Calculated properties

According to r2SCAN+rVV10, the Al₃Mn₄Ta(110) surface (P4/mmm, tetragonal) (4.2-Å-thick slab) has a largest spin moment on one atom of 3.939 μB.
According to HISS, Zr_Y (18-fold site) in Cu₅Pd₅Y₂ (Pmmm, orthorhombic) (substitution level 1/4) has a density of states within about 0.4 eV of the Fermi level of 0.290 states/eV per atom.